DFT results

We ran DFT-LDA on indium replacing gallium (InGa) (next to 2 N) in Ga$_{3}$NAs$_{2}$ in C222$_{1}$ (site fraction 1/12) (remark: doubtful: it includes the strain energy of another functional's geometry) and found that its substitution energy E$_{sub}$ is 0.51 eV.
We ran rev-vdW-DF2 on CaSc2Pt3 in P4/mmm and found that its mean density of states in a window of roughly ±0.2 eV centred on E$_{F}$ is 0.552 states/eV per atom.
We ran r²SCAN+rVV10+SOC on indium replacing mercury (InHg) in mercury sulfide (HgS) in P4$_{2}$/mnm (site fraction 1/16) (remark: doubtful) and found that its substitution energy E$_{sub}$ is -0.79 eV.
When CoSi$_{4}$ in P3$_{1}$21 is calculated with N12, the mean density of states in a window of roughly ±0.4 eV centred on E$_{F}$ is 0.261 states/eV per atom.
When Mg$_{2}$Cd$_{2}$S$_{3}$Se in Pmmm is calculated with SOGGA11, the atomic volume is 19.9 A^3/atom.
When cobalt replacing germanium (CoGe) in thortveitite-type scandium pyrogermanate (site fraction 1/8) is calculated with r²SCAN+rVV10, the substitution energy E$_{sub}$ is 3.41 eV.
We ran HSE06 hybrid DFT on nickel replacing gallium (NiGa) (site 2 of 2) in monoclinic gallium(III) selenide (site fraction 1/12) and found that its substitution energy E$_{sub}$ is 1.46 eV.
We ran r2SCAN meta-GGA on a CsBaIrH$_{6}$(110) slab in F$\bar{4}$3m (slab thickness = 5.8 Å) and found that its electron affinity is 0.89 eV.
We ran HSE06 hybrid DFT on an Ir$_{2}$Pt(100) slab in I4/mmm (slab thickness = 9.6 Å) and found that its vacuum work function is 5.03 eV.
We ran r2SCAN meta-GGA on Hg substituting for Zn in ZnCd3Se4 in P-43m (1 in 4) and found that its lattice parameter a is 6.054 Å, its average distance from the dopant site to its 4 nearest neighbors is 2.681 Å and its ΔV/V (per-atom volumes) is 1.612 %.
When Zn$_{2}$SnGeP$_{4}$ in I$\bar{4}$ is calculated with HSE06 hybrid DFT, the calculated largest eigenvalue gap in the neighborhood of the Fermi level is 1.944 eV and the calculated ε(lowest unoccupied) − ε(highest occupied) is 1.944 eV.
When an anti-CdCl2-type caesium oxide(11$\bar{2}$0) slab in R$\bar{3}$m (slab thickness = 10.3 Å) is calculated with SevenNet-l3i5 (machine-learned potential), the γ$_{surf}$ is 0.24 J m⁻².
When a NbAu$_{2}$(10$\bar{1}$0) slab in P6/mmm (slab thickness = 8.0 Å) is calculated with r2SCAN meta-GGA, the mean density of states in a window of roughly ±0.2 eV centred on E$_{F}$ is 0.820 states/eV per atom.
When Nb$_{4}$CuGaC$_{2}$ in P$\bar{6}$m2 is calculated with MACE-MPA-0 (machine-learned potential), the elastic constant C$_{44}$ is 67.50 GPa, the polycrystalline Poisson's ratio ν (Hill average) is 0.320, the longitudinal sound velocity v$_{l}$ (polycrystalline) is 5.606 km s⁻¹, the isotropic aggregate V$_{S}$ is 2.883 km s⁻¹ and the Debye temperature Θ$_{D}$ from the average sound velocity is 393.7 K.
We ran DFT-LDA on a neutral tungsten-on-sulfur antisite defect (WS) (site 5 of 6) in TaWS$_{3}$Te in P1 (24-site supercell) and found that its mean density of states in a window of roughly ±0.4 eV centred on E$_{F}$ is 0.338 states/eV per atom.
When a Hf$_{4}$CoAg(110) slab in P4/mmm (slab thickness = 4.5 Å) is calculated with HSE06 hybrid DFT, the calculated bandgap is 0.00 eV.
We ran r2SCAN meta-GGA on a neutral copper-on-zinc antisite defect (CuZn) in Cu$_{2}$ZnO$_{4}$ in C2/c (28-site supercell) and found that its mean outward relaxation of the nearest neighbours around the defect is -0.069 Å and its maximum displacement of a host atom from its unrelaxed position is 0.163 Å.
When a neutral selenium-on-tin antisite defect (SeSn) (site 1 of 3) in Sn$_{3}$Ge$_{5}$Se$_{2}$Te$_{6}$ in Cm (48 atoms per supercell, pure elements as reference) is calculated with HSE06 hybrid DFT (remark: doubtful: it includes the strain energy of another functional's geometry), the defect formation enthalpy ΔH$_{f}$ is 1.57 eV.
We ran PBEsol+D3(BJ) on SrAu$_{2}$SnS$_{4}$ in I222 and found that its calculated E$_{g}$ (direct) is 1.498 eV.
When FrKCl$_{2}$ in R$\bar{3}$m is calculated with r2SCAN meta-GGA, the calculated largest eigenvalue gap in the neighborhood of the Fermi level is 5.107 eV and the calculated ε(lowest unoccupied) − ε(highest occupied) is 5.107 eV.
We ran r2SCAN meta-GGA on phosphorus replacing carbon (PC) in Al$_{2}$CS in P$\bar{4}$m2 (site fraction 1/8) and found that its lattice parameter a is 3.489 Å, its c lattice constant is 5.156 Å, its average distance from the dopant site to its 4 nearest neighbors is 2.315 Å and its ΔV/V (per-atom volumes) is 3.502 %.
When the (100) surface of KAuCl2 in C2/m (8.1 Å film) is calculated with GAM, the γ$_{surf}$ is 0.08 J m⁻².
When indium replacing niobium (InNb) (3-fold site) in Ba$_{5}$Nb$_{4}$O$_{15}$ in P$\bar{3}$m1 (site fraction 1/4) is calculated with AM05 (remark: doubtful: it includes the strain energy of another functional's geometry), the substitution energy E$_{sub}$ is 8.81 eV.
We ran r2SCAN meta-GGA on Sb substituting for S in Na5Co2S4Br in Imm2 (1 in 12) and found that its total magnetic moment per cell is 1 μ_B and its largest single-site spin moment (m$_{max}$) is 2.326 μ_B.